Simulation summary

PdS (palladium sulfide) (#131), (101) facet, thickness t = 9.1 Å | PBEsol | surface energy per unit area: 0.76 J/m2
ordered Mg0.25Zn0.75S0.5Te0.5 (#6) | WC | enthalpy of formation: -0.65 eV per atom
TaPt4 intermetallic (#87), (110) facet, thickness t = 13.3 Å | HSE06 (remark: doubtful: it includes the strain energy of another functional's geometry) | surface energy per unit area: 2.18 J/m2
Mn2Co4PdPtNi8 (I-42m) | r²SCAN (remark: doubtful: it includes the strain energy of another functional's geometry) | E_mix (ref. MnCo2PdNi4 and MnCo2PtNi4, both P-4m2): -2.250 meV per atom
D022 VAl3 (I4/mmm) | r²SCAN | D(E) averaged from about 0.4 eV below to about 0.4 eV above EF: 0.247 states/eV per atom
BaTeSe2 (#99), K replacing Ba (KBa), site fraction 1/8 | HSE06 | D(E) averaged from about 0.4 eV below to about 0.4 eV above EF: 0.196 states/eV per atom
Y3IrNi2Al3 (P31m), neutral Al interstitial, 27-atom cell, from the pure elements | OFR2 (remark: doubtful: it includes the strain energy of another functional's geometry) | formation enthalpy: 0.69 eV
NbCo3NiAg (R3m) | LDA | magnetocrystalline anisotropy energy E_MCA (positive favors an easy axis): -0.024 meV per atom | MAE per unit volume (positive for easy-axis anisotropy): -0.324 MJ/m³ | orbital magnetic moment of the most magnetic element: 0.039 μB | E_mix (ref. NbCo4Ag and NbNi4Ag, both F-43m): 5.801 meV per atom | Poisson's ratio from the Hill-averaged bulk and shear moduli: 0.303 | polycrystalline longitudinal sound velocity: 6.115 km s⁻¹
TiMo2SiC4 (P3m1), (11-20) surface, 6.6 Å film | HSE06 | theoretical smallest direct gap: 0.308 eV
RuNiAl12 intermetallic (#38), neutral vacancy on the Al sublattice (VAl) (next to 10 Al and 1 Ni), 42 atoms per supercell | PBEsol | D(E) averaged from about 0.4 eV below to about 0.4 eV above EF: 0.364 states/eV per atom
DySBr (#59) | rVV10 | V/N: 29.2 Å3/atom
B-V2O5 (C2/c), C substituting for O (site 1 of 3), 10% C | PBEsol+U | total magnetization of the cell: 2 μB | highest spin moment of any atom: 0.972 μB
BaPbHf2O6 (barium lead hafnium oxide) (#44) | r²SCAN | enthalpy of formation: -3.30 eV per atom
Mn4AlC2As (#187), (11-20) facet, thickness t = 4.4 Å | HSE06 (remark: doubtful) | WF: 4.45 eV
CoAl6 intermetallic (#69) | PET-OMat-S (machine-learned potential) | V/N: 15.1 Å3/atom
La3In2 intermetallic, (010)-oriented slab, ≈7 Å thick, In → Ga substitution at the outermost In sites | PBEsol | WF: 3.81 eV
V2CAs2 (R-3m), sheet, 1 layer | LDA (remark: doubtful: it includes the strain energy of another functional's geometry) | enthalpy of formation: -0.41 eV per atom
Nb2MoAl3N6 (niobium molybdenum aluminum nitride) (#156), neutral Nb antisite on the Al site (NbAl) (site 1 of 3), 48-atom supercell, referenced to the pure elements | PET-OMat-S (machine-learned potential) | formation enthalpy: 1.29 eV
H2Ti6O13 (#12), neutral vacancy on the H sublattice (VH), 42-atom supercell, referenced to the pure elements | SevenNet-l3i5 (machine-learned potential) | formation enthalpy: 1.91 eV
ordered Rb0.5K0.5CdAs (#164), (11-20) facet, thickness t = 11.3 Å | HISS | theoretical Eg: 1.32 eV
KNaSmTaO5 (P4/nmm), (100) surface, 11.3 Å film | PBEsol (remark: doubtful: the cells may differ in a second way, such as a distortion that only some of them made, so their differences needn't come from the stated change) | slab thickness between the outermost nuclei: 12.15 angstrom
SrPt2GaGe (strontium platinum gallium germanide) (#129), (100) facet, thickness t = 8.6 Å | r²SCAN | surface energy per unit area: 0.93 J/m2
Cu3P2O8 (R3) | LDA (remark: not the ground state) | theoretical largest eigenvalue gap in the neighborhood of the Fermi level: 2.850 eV | theoretical gap between the highest occupied and lowest unoccupied levels: 0.000 eV
Sc5BiSe4 (Immm), neutral Se vacancy (site 2 of 2), 30-atom cell | PBEsol | D(E) averaged from about 0.4 eV below to about 0.4 eV above EF: 0.578 states/eV per atom